Simulation summary

| Crystal | Symmetry | System | Theory | Remark | Result |
|---|---|---|---|---|---|
| SiC | F-43m | in biaxial tension in (111), equal strains in the plane, free along its normal | RPBE | - | in-plane Cauchy stress (σ1 + σ2)/2 under 24% biaxial strain 41.2 GPa |
| hydroxyl-covered anatase TiO2(001) with a terminal OH density of 4.7 × 10¹⁴ cm⁻² | - | intact adsorbed SiCl4, surface coverage 0.78 nm⁻² | r²SCAN on r²SCAN+rVV10 geometries | the real surface's full reconstruction is left out | vacuum-level shift upon adsorption (vs. the adsorbate-free surface) 0.16 eV |
| gaseous Pt(OH)(acac) | - | name: (acetylacetonato)(hydroxo)platinum | ωB97X-D3(BJ) | - | E_ZPE 3.479 eV |
| glassy Ga2O3 | - | Ga atom (bonded to 5 O at 1.90 to 2.10 Å), pristine structure from quench run 7 | LAK on r²SCAN geometries | such values missed their lab check; a learned potential made the glass | ⁷¹Ga quadrupolar coupling constant C_Q 19.0 MHz |
| intact Si–O bond near the interface of amorphous SiO2 on a β-Ga2O3(-201) substrate | - | 1.7 Å into the amorphous SiO2 from interface 1, total charge 0, reaction: Si-O + HF → Si-F + H-O | HISS | one path at one site in one model; the bonds that change differ from those named; an end point may not be fully relaxed; the top is that of the reactants' approach, before the bond breaks; the reactants have a lower arrangement; not checked against measurements | ETS − EIS 0.91 eV |
| F-bearing amorphous SiO2, rearranged | - | one impact of a neutral 25 eV H atom, projectile launched perpendicular to the surface, aimed to miss fluorine 1.4 Å deep by 0.56 Å and silicon 2.3 Å deep by 0.92 Å, 0 K substrate, depths taken from the highest host atom, negative above it | r²SCAN molecular dynamics | one trajectory, not a mean; a learned potential made the glass | projectile depth in the 6.2 fs snapshot 1.96 Å; projectile depth in the 7.2 fs snapshot 2.22 Å; projectile depth in the 19.7 fs snapshot 3.42 Å; projectile depth in the 26.8 fs snapshot 2.97 Å; projectile depth in the 33 fs snapshot 1.18 Å; projectile depth in the 50.6 fs snapshot 0.68 Å |
| gas-phase reaction Hf(MeCp)2(CH3)2 + HOSiH2OSiH2OH → Hf(OSiH2OSiH2OH)(MeCp)2(CH3) + CH4 | - | path: direct proton transfer from the second OH; second reactant: a molecular model of a pair of neighbouring silanols; surface modeled: silica | ωB97M-V//ωB97X-D3(BJ) | not checked against measurements | singlet TS enthalpy at 298 K with respect to the isolated reactants (step 1 of 2) 8.3 kJ mol⁻¹ |
| amorphous In-Ga-Zn oxide (In:Ga:Zn = 1:2:1) | - | O atom (bonded to 1 In and 2 Ga; to 2 In and 2 Ga without the defect; 3.07 Å from the defect) at an O vacancy with one H 2.3 Å away (charge -1; as H on metal; the missing O was bonded to 1 In, 2 Ga and 1 Zn; the metals nearest to the vacant site are Ga at 1.6 Å, In at 1.7 Å, Ga at 2.5 Å, Zn at 2.6 Å and In at 3.7 Å) | r²SCAN | not checked against measurements; a learned potential made the glass; metals trap two of the electrons, and in HSE06 such forms are almost never as stable as charge +1; without the cell's charged background, about 0.2 eV higher per unit of positive charge; with the core hole its sign may differ | initial-state oxygen 1s core-electron binding energy minus its mean value in the film without defects -0.31 eV; initial-state O 1s core-level shift (CLS) from the same atom's binding energy in the pristine structure -0.31 eV |